Calculated properties

Na2GdYSe4 in R-3m by r2SCAN meta-GGA -> maximum local magnetic moment 6.99 Bohr magnetons, magnetization 0.00 T, lowest energy among non-FM spin configurations, referenced to FM -2 meV per magnetic atom
Mg8Ni3Mn2O13 in P1 by r2SCAN meta-GGA -> compression modulus 176 GPa
HfB2O5 in P1 by r2SCAN meta-GGA -> magnetic moment 0.00 μ_B/atom
CdIn2SnP4 in I-4 by r2SCAN meta-GGA -> mass density 4.74 g/cm³, signed distance to the hull of all other phases (positive above) 7 meV/atom, E_coh 3.11 eV atom⁻¹
InGa3O4(OH)4 in Pm by HSE06 hybrid DFT -> assured conduction-band density of states effective mass at the HSE06 level 0.31 mₑ, min[E_CB2(k) − E_CB1(k)] for k near the CBM (HSE06, up to 5 eV) 2.28 eV
La4In3 in I4/mmm by r2SCAN meta-GGA -> volume per atom 32.4 Å³/atom
W2AsTe4 in P-3m1 by r2SCAN+rVV10 -> compression modulus 38 GPa
ZnAlAsSe in R3m by HSE06 hybrid DFT -> calculated energy gap 2.47 eV